GaBNSb (R3m), Si substituting for B, 1 in 7 by LDA -> density of states within about 0.4 eV of the Fermi level 0.163 states/eV per atom
monoclinic H₄MgO₄Zn (C2/m, no. 12), Cu_Mg, on 1 of 4 sublattice sites by PBE+D3(BJ) -> substitution energy 5.45 eV
TiV2W3N6 (Imm2) by MACE-MPA-0 (machine-learned potential) -> transverse speed of sound in a polycrystal 3.708 km/s, elastic Debye temperature 583.2 K
tetragonal Co₄Fe₅Pd (P4/mmm, no. 123), Ru_Co (8-fold site), with 12.5% ruthenium by PBEsol -> lattice constant a 2.781 Å, lattice constant c 15.06 Å, mean distance from the doped site to its 8 nearest neighbours 2.480 Å, change in volume per atom 1.971 %
trigonal Al₃CuNi (112̄0) surface (P3̄m1, no. 164), 6.1 Å thin film by LDA (remark: doubtful) -> density of states within about 0.2 eV of the Fermi level 0.465 states/eV per atom
rhombohedral ordered AlP₀.₅As₀.₅ (112̄0) surface (R3m, no. 160), 15.8 Å thin film by HSE06@PBE -> theoretical band gap 1.74 eV
orthorhombic CrMnO₄ (Cmmm, no. 65), Vac_Mn⁰, supercell size: 24 atoms, reference: pure elements by PW91 (remark: doubtful: it includes the strain energy of another functional's geometry) -> formation energy 6.52 eV
rhombohedral ordered Mg₀.₈Zn₀.₂O (R3̄m, no. 166), Al_Mg (site 2 of 2), on 1 of 16 sublattice sites by PBEsol (remark: doubtful) -> net spin moment of the cell 0.126 μB, largest spin moment on one atom 0.030 μB
cubic ordered Sn₀.₂₅Si₀.₇₅C (P4̄3m, no. 215), Vac_Sn⁰, supercell size: 64 atoms by r²SCAN -> net spin moment of the cell 2 μB, largest spin moment on one atom 0.289 μB
monoclinic Ni₃Sb₂Sn₂ (C2/m, no. 12) by PBE -> density of states within about 0.2 eV of the Fermi level 0.437 states/eV per atom
rhombohedral F₆RbSb (112̄0) surface (R3̄, no. 148), 3.9 Å thin film by SevenNet-l3i5+D3(BJ) (machine-learned potential) -> surface energy 0.20 J/m2
TaMoPt4Si6 (Pm), As substituting for Si (site 3 of 6), 1 in 12 by PBE -> lattice constant a 5.546 Å, lattice constant b 3.581 Å, lattice constant c 9.294 Å, mean distance from the doped site to its 8 nearest neighbours 2.676 Å, change in volume per atom 1.017 %